DFT results

optB88-vdW//rev-vdW-DF2 gives the reaction cyclo[C(CH2)CCCHCH]* → cyclo[C(CH)CCCHCH]* + H* on Al-terminated D023-ZrAl3(110) (remark: not checked against measurements) a reaction energy (each species adsorbed separately) of 0.21 eV.
rev-vdW-DF2 on r2SCAN+rVV10 geometries gives the reaction Sn-O + H2O → Sn-OH + H-O of one molecule with one Sn-O bond in ZnSnO3 in non-crystalline form (at one 2.29 Å bond picked for a low product, with the attacked Sn bonded to 6 O, and the leaving O to 2 Zn and 2 Sn at angles of 97°, 102° and 133° to the bond) (remark: the same calculation in r2SCAN+rVV10 missed its lab check on reaction energies; a learned potential made the glass; other bonds change too; the search is unsure in glasses with a metal; the attacked bond doesn't fully break) a reaction energy (from the free gas and the empty glass, negative if favourable) of -0.21 eV.
optB88-vdW//rev-vdW-DF2 gives the reaction Si2Cl6* → SiCl2SiCl3* + Cl* on Mo/Si-terminated tetragonal MoSi2(110) (remark: not checked against measurements) a reaction energy (each species adsorbed separately) of -0.93 eV.
r2SCAN+rVV10//rev-vdW-DF2 predicts that the reaction COH* → OH* + C* on Si/Ti-terminated Ti5Si3(0001) (remark: not checked against measurements; run without spin, with rev-vdW-DF2's change with spin added; the program warned about an electronic state; an adsorbed atom has sunk below the surface) has a reaction energy (each species adsorbed separately) of -4.85 eV.
rev-vdW-DF2//r2SCAN+rVV10 predicts that the etch step (*N)SiF3 + HCl(g) + H2O(g) → *NH + H2O(g) + SiClF3(g) (HCl breaking the last Si-N back bond, with H2O as the proton's relay; once the site has reacted with 2 HF; the site also has a dative bond) on β-Si3N4(0001) with 6.0 NH2 and 6.0 NH per nm² (1.50 nm² cell) (remark: not checked against measurements; other bonds change too; the by-product is still bonded; the reference surface relaxed to a lower form) has a reaction energy (from the separated reactants to the adsorbed products, before desorption) of -1.22 eV and a desorption energy of both gaseous products of 1.15 eV.
rev-vdW-DF2 gives the reaction SiHBr3* → SiHBr2* + Br* on Si-terminated ZrSi2(021) (axes c < a < b) (remark: not checked against measurements) a reaction energy (each species adsorbed separately) of -1.77 eV.
RPBE//r2SCAN+rVV10 gives the etch step (*As)2(*AsBr)InBr → the surface without it + InBr(g) (InBr leaving; once the site has reacted with 1 Br2) on pristine InAs(110) surface (1.57 nm² cell) (remark: not checked against measurements) a reaction energy (to the separated products) of 1.14 eV.
RPBE//rev-vdW-DF2 gives the reaction CH3OH* → CH3* + OH* on Rh(111) precovered with 3.0 PF3 per nm² (1.01 nm² cell) (remark: not checked against measurements) a reaction energy (each species adsorbed separately) of 0.33 eV.
RPBE//rev-vdW-DF2 gives the H-transfer step from adsorbed CHCHCHCHCCH to the W(110) surface, CHCHCHCHCCH* → CHCCHCHCCH* + H* (remark: not checked against measurements) a reaction energy (each species adsorbed separately) of -1.23 eV.
rev-vdW-DF2 predicts that the reaction Al(CH3CH(CH2)CH3)(hfac)* → Al(CH3CH(CH2)CH3)* + hfac* on Al/Cu-terminated θ-CuAl2(101) (hfac: hexafluoroacetylacetonate) (remark: this method puts whole depositions too far uphill; the surface itself rearranges) has a reaction energy (each species adsorbed separately) of 0.92 eV.
r2SCAN+rVV10//rev-vdW-DF2 gives the reaction SiH2I2* → SiHI2* + H* on Co/Si-terminated CoSi(100) precovered with 1.9 (Cp) per nm² (1.56 nm² cell) (remark: not checked against measurements; it may split as it lands; the slab's lower magnetic state isn't used) a reaction energy (each species adsorbed separately) of -0.13 eV.
r2SCAN+rVV10//rev-vdW-DF2 gives the reaction IrCl* → Ir* + Cl* on Al/Ir-terminated IrAl(110) precovered with 6.8 Al(CH3) per nm² (1.02 nm² cell) (remark: this method puts whole depositions too far uphill; the layer rearranges into a higher form than its reference, and a lower one may exist; an adsorbed state may be short-lived) a reaction energy (each species adsorbed separately) of 2.02 eV.
RPBE//rev-vdW-DF2 gives the reaction Ti(N(CH3)2)4* + H* → Ti(N(CH3)2)3* + HN(CH3)2* on Si/Ti-terminated C54-TiSi2(131) (axes a < b < c) (remark: this method puts whole depositions too far uphill) a reaction energy (each species adsorbed separately) of -2.37 eV.
r2SCAN+rVV10 predicts that the etch step Cl(g) → Cl (on the site's own Si), with the surface's P-Si and Si-Cl parted, and Si-Cl formed (the first reaction of Cl• near the Si-Si dimer bond of (*Si)2(*SiCl)SiCl; doped with P; P in place of a subsurface Si, two bonds from the site) on mono-Cl-terminated Si(100)-(2×1) (one Cl bonded to each dimer atom) (1.18 nm² cell) (remark: not checked against measurements; without the halogen atom's spin-orbit coupling) has a reaction energy (from the separated reactants to the product) of -3.17 eV.
optB88-vdW//rev-vdW-DF2 gives the reaction cyclo[CHCHCHCHCHCHCHCH]* → cyclo[CCHCHCHCHCHCHCH]* + H* on Al/Cu-terminated η2-CuAl(001) (axes b < c < a) (remark: not checked against measurements) a reaction energy (each species adsorbed separately) of 0.59 eV.
optB88-vdW//rev-vdW-DF2 predicts that the reaction Al(CH3)* → Al* + CH3* on Al-terminated Al3Ti(110) precovered with 5.7 Al(CH3) per nm² (1.4 nm² cell) (remark: this method puts whole depositions too far uphill; the layer rearranges into a lower form than its reference; the layer has a lower arrangement that the search missed; the search may have missed a lower arrangement of the layer) has a reaction energy (each species adsorbed separately) of -0.01 eV.
rev-vdW-DF2 predicts that the reaction Si3H8* → SiH3SiH2* + SiH3* on Si-terminated NbSi2(10-12) precovered with 13.7 Si per nm² (1.53 nm² cell) (remark: not checked against measurements; the layer has a lower arrangement that the search missed) has a reaction energy (each species adsorbed separately) of -1.04 eV.
rev-vdW-DF2 gives the reaction SiCl2CH2CHCH2* → CH2CHCH2* + SiCl2* on Ni/Si-terminated NiSi(010) (axes b < a < c) (remark: not checked against measurements) a reaction energy (each species adsorbed separately) of 0.14 eV.
optB88-vdW//rev-vdW-DF2 gives the SiH2CH3–H bond-breaking step SiH3CH3* → SiH2CH3* + H* on Si-terminated TaSi2(10-12) with 7.9 CH3 nm⁻² preadsorbed (1.53 nm² cell) (remark: not checked against measurements; the surface itself rearranges; the layer rearranges into a lower form than its reference; an adsorbed state may be short-lived; the layer rearranges into a higher form than its reference, and a lower one may exist; the layer has a lower arrangement that the search missed) a reaction energy (each species adsorbed separately) of -0.46 eV.
ωB97M-V//r2SCAN+rVV10 gives the etch step *OH + *OH → *O + H2O(g) (H2O forming from OH and a neighbouring OH; once the site has reacted with 2 HBr) on clean m-ZrO2(001) (1.07 nm² cell) (remark: not checked against measurements; the initial surface may have a lower form; the surface is metastable, as it has a lower form) a reaction energy (to the separated products) of 1.47 eV.
r2SCAN+rVV10//rev-vdW-DF2 predicts that *Al(CH3CH(CH2)CH3)3F → *Al(CH3CH(CH2)CH3)2F + *CH3CH(CH2)CH3 on RuAl(110) (Al/Ru termination) (remark: this method puts whole depositions too far uphill; the slab's lower magnetic state isn't used) has a reaction energy (each species adsorbed separately) of -1.34 eV.
RPBE//rev-vdW-DF2 predicts that hydrogen transfer from adsorbed SiH3OCH(CH2N(CH3)2)(CH3) to the Ni(111) surface leaving adsorbed SiH2OCH(CH2N(CH3)2)(CH3) (remark: not checked against measurements) has a reaction energy (each species adsorbed separately) of -1.19 eV.
rev-vdW-DF2//r2SCAN+rVV10 predicts that the etch step (*Ge)GeH3 → *GeH + GeH2(g) (GeH2 leaving; once the site has reacted with 2 H2) on Si0.5Ge0.5(100)-(2×1), with one H on each dimer atom (1.22 nm² cell) (remark: r2SCAN+rVV10 missed its lab check on desorption; may include the relief of strain in an etched pit; one random arrangement of the alloy) has a reaction energy (to the separated products) of 2.00 eV.
r2SCAN on r2SCAN+rVV10 geometries gives the reaction Se-Se + H2S → Se-SH + H-Se of one molecule with one Se-Se bond in amorphous GeSe2 (at one 2.34 Å bond picked for a low transition state and for a low product, with the attacked Se bonded to 1 Se and 1 Ge, and the leaving Se to 1 Se and 1 Ge at an angle of 101° to the bond) (remark: the same calculation in r2SCAN+rVV10 missed its lab check on reaction energies; a learned potential made the glass; counted from a lower form of the glass) a reaction energy (from the free gas and the empty glass, negative if favourable) of 0.22 eV.